Pnma LaGaO3 (100)/I-42d CuInS2 (110); r²SCAN+rVV10; work of separation W_sep 1.23 J/m^2; shortest distance across the interface 2.10 Å; interface dipole barrier -1.09 eV
a-HfO2/Bi3Sr interface; r²SCAN (remark: a learned potential made the glass); vacuum work function of the electrode cleaved from the insulator 2.60 eV; unrelaxed W_sep 1.34 J/m^2
P63/mmc SrCuAs(10-12) on Pm-3m ScF3(110); r²SCAN+rVV10; work of separation W_sep 1.11 J/m^2; shortest distance across the interface 2.42 Å; interface dipole barrier -2.00 eV
film of Pm-3n V3Sb (110) on F-43m AlAs (110); r²SCAN+rVV10 with HSE06 band edges (remark: this method failed a lab check: a barrier's change between two metals on one substrate); Schottky barrier Φn 0.730 eV; Schottky barrier Φp 1.25 eV
TaS2/monolayer WSi2N4; r²SCAN+rVV10; unrelaxed work of adhesion 0.335 J/m^2; interlayer distance 3.31 Å; WF of the contact 6.12 eV; change in E_vac after adding the 2D layer -0.916 eV
film of Cm InGa3N4 (010) [wurtzite (11-20)] on P6_3mc ZnO (11-20); r²SCAN+rVV10 with HSE06 band edges; Ev(film) - Ev(substrate) 0.996 eV; Ec(film) - Ec(substrate) 0.662 eV
In0.9375Al0.0625As0.875Sb0.125/In0.6875Al0.0625Ga0.25As0.75Sb0.25 heterojunction on a (001) GaSb substrate; HSE06 + spin-orbit coupling; Ev(first layer) - Ev(second layer) -0.102 eV; computed band gap Eg of the first layer 0.250 eV
MoSeS on WSSe; HSE06 with r²SCAN's spin-orbit shift; computed band gap Eg of the bottom layer 1.90 eV; computed band gap Eg of the top layer 1.94 eV